First-principles data

Formula	Space group	Method	Modulus of rigidity (G) [GPa]	Young's modulus [GPa]
Ba1 Ca1 Mg4 N4	P-3m1	r2SCAN meta-GGA	70	170
Cs1 O8 Pd2 Rh2	Cmcm	r2SCAN meta-GGA	24	62
BiGeTe3	C2/m	r²SCAN+rVV10	12	30
Al10 Hf2 Na1 Si1 Ta1	P4/nmm	r2SCAN meta-GGA	74	176
Al1 Mg1 Sc1 Se4	P4122	r2SCAN meta-GGA	33	86
Cu3 Nd1 Ni4 O12	R-3	r2SCAN meta-GGA	64	173
Hf15 N15 O9 Ti1	R3	r2SCAN meta-GGA	104	271
O1 P2 Sr3	P4/mbm	r²SCAN+rVV10	40	99
La1 P2 Pt6 Sr1	P4mm	r2SCAN meta-GGA	51	136
Bi2 Nb5 O4	I4/mmm	r²SCAN+rVV10	48	120
Ba4 Ge3 O10	C2	r2SCAN meta-GGA	26	67
Na1 Sb2 Ta4	I4/mmm	r²SCAN+rVV10	36	96
Mg1 N2 Ti1	Fd-3m	r2SCAN meta-GGA	172	410
Al8 O48 Os1 W11	P1	r2SCAN meta-GGA	39	90
Cu1 K1 Pt1 S3	C2/m	r2SCAN meta-GGA	26	67
C16 Ca3 Cl3 Na1	P3m1	r²SCAN+rVV10	56	139
Sc1 Te1	P63/mmc	r²SCAN+rVV10	35	91
Pb4TiIr3O14	R-3m	r2SCAN meta-GGA	90	230
CuV2O5	P-1	r2SCAN meta-GGA	41	112
O6 Ra4 Ti1	Amm2	r2SCAN meta-GGA	36	92
Bi2 Ta5 Te2	P4/mmm	r²SCAN+rVV10	34	86
Hg1 Ir2 S4	Fd-3m	r²SCAN+rVV10	44	117
Ba3 Ga3 Ge2 O14 Ta1	P321	r2SCAN meta-GGA	45	118
Be3 Mg1 Te6 Zn2	Pna21	r²SCAN+rVV10	28	72